elementary step *Ru(tmm)(CO)3 → *Ru(CO)3 + *tmm over Ru(0001), tmm: trimethylenemethane
functional: rev-vdW-DF2
remark: this method missed its lab check; DFT didn't follow the whole path
forward barrier E_a,fwd, referenced to the adsorbed reactant: 0.41 eV
transition-state energy referenced to the vapour-phase reactant: -2.99 eV

surface reaction SiF(CH3)3_ads → Si(CH3)3_ads + F_ads on single-crystal Mo(110)
functional: RPBE//rev-vdW-DF2
remark: the reactant is unbound in this method, so this means little
forward barrier E_a,fwd, referenced to the adsorbed reactant: 1.13 eV